Simulation summary

When Pd$_{5}$Cd [C2/m] is calculated with DFT-r2SCAN, the shear modulus is 48 GPa and the Young's modulus is 130 GPa. We ran r2SCAN+rVV10 on silver bismuth sulfide [P3$_{1}$21] and found that its shear modulus is 19 GPa and its Young's modulus is 48 GPa. We ran r2SCAN+U on monoclinic tungsten dioxide [P2$_{1}$/c] and found that its shear modulus is 104 GPa and its Young's modulus is 273 GPa. When Hf$_{2}$Pd$_{4}$Pt$_{9}$ [Cmmm] is calculated with DFT-r2SCAN, the shear modulus is 79 GPa and the Young's modulus is 213 GPa. We ran r2SCAN+rVV10 on (SF$_{6}$)(F$_{2}$) [R-3] and found that its shear modulus is 3 GPa and its Young's modulus is 9 GPa. We ran r2SCAN+rVV10 on BaLuYSn$_{2}$Se [Pmmn] and found that its shear modulus is 32 GPa and its Young's modulus is 82 GPa. When Cs2Hf6P3Te6 [P-31m] is calculated with r2SCAN+rVV10, the shear modulus is 26 GPa and the Young's modulus is 66 GPa. We ran DFT-r2SCAN on Fe2Pd2PtAl [P2/m] and found that its shear modulus is 68 GPa and its Young's modulus is 182 GPa. When ordered CsIn$_{0.5}$Ga$_{0.5}$F$_{3}$ [P1] is calculated with DFT-r2SCAN, the shear modulus is 6 GPa and the Young's modulus is 17 GPa. When K$_{8}$Tl$_{3}$MgTaO$_{3}$F$_{12}$ [I4mm] is calculated with DFT-r2SCAN, the shear modulus is 19 GPa and the Young's modulus is 51 GPa. When Sr$_{2}$CaF$_{6}$ [P-3m1] is calculated with r2SCAN+rVV10, the shear modulus is 37 GPa and the Young's modulus is 97 GPa. When Ca3SiO [I41/a] is calculated with r2SCAN+rVV10, the shear modulus is 24 GPa and the Young's modulus is 61 GPa. We ran r2SCAN+rVV10 on Li$_{2}$MgAl$_{4}$Te$_{8}$ [P-4] and found that its shear modulus is 15 GPa and its Young's modulus is 38 GPa. When Mg$_{4}$Rh$_{4}$Pt$_{3}$Ge$_{6}$ [Pm-3n] is calculated with DFT-r2SCAN, the shear modulus is 77 GPa and the Young's modulus is 196 GPa. We ran DFT-r2SCAN on TbVSi [P4/nmm] and found that its shear modulus is 57 GPa and its Young's modulus is 144 GPa. We ran r2SCAN+U on ordered Cs$_{0.25}$Rb$_{0.75}$VF$_{3}$ [P6$_{3}$/mmc] and found that its shear modulus is 15 GPa and its Young's modulus is 40 GPa.